Computed values

With r²SCAN, we obtain for Au3Cu5 (Cmmm) a softest optical mode frequency at q = 0 (negative if unstable) of 61.34 cm^-1. Calculations on LaAlIn2O6 (R-3) with LDA yield a softest optical mode frequency at q = 0 (negative if unstable) of 107.7 cm^-1. With r²SCAN, we obtain for LuRhF6 (R-3) (remark: doubtful: two programs disagree under PBEsol) a softest optical mode frequency at q = 0 (negative if unstable) of 123.0 cm^-1 and a birefringence Δn (n_e − n_o) of 0.043. Calculations on CdZnGeSe4 (I-4) (-2.4% uniaxial strain along [100]) with r²SCAN yield a softest optical mode frequency at q = 0 (negative if unstable) of 62.96 cm^-1, a ⟨ε_∞⟩ of 6.955 and a direction-averaged n(0) of 2.637. Calculations on SrCa4CdS6 (C2/m) with HISS+SOC yield a softest optical mode frequency at q = 0 (negative if unstable) of 60.21 cm^-1. Calculations on MgZnCd2Te4 (Cm) ((010)-plane biaxial strain: +3%) with r²SCAN yield a softest optical mode frequency at q = 0 (negative if unstable) of 34.07 cm^-1. Calculations on magnesium sulphide (MgS) (P42/mnm) with r²SCAN yield a softest optical mode frequency at q = 0 (negative if unstable) of 59.14 cm^-1, a mean phonon thermal conductivity κ_ph at a temperature of 300 K of 20.82 W/m-K, a lattice thermal conductivity κ_⊥ (normal to c) at 300 K of 18.40 W/m-K, a lattice thermal conductivity parallel to c (300 K) of 25.66 W/m-K and an isotopically pure lattice thermal conductivity κ_pure at 300 K, averaged over x, y and z of 21.57 W/m-K. Calculations on MgAl8 (I4/mmm) with HSE yield a softest optical mode frequency at q = 0 (negative if unstable) of 150.3 cm^-1. Calculations on C2MgN2S2 (P21/c) with rVV10 yield a softest optical mode frequency at q = 0 (negative if unstable) of -27.22 cm^-1. With r²SCAN, we obtain for Ag5Cu3 (P4/mmm) a softest optical mode frequency at q = 0 (negative if unstable) of 49.82 cm^-1. With HSE, we obtain for Ga4C3 (R-3m) (constrained to the Al4C3 lattice) a softest optical mode frequency at q = 0 (negative if unstable) of 98.42 cm^-1. With HSE, we obtain for Al2InGa2As5 (Cm) ((010)-plane biaxial strain: -1.2%) a softest optical mode frequency at q = 0 (negative if unstable) of 57.59 cm^-1.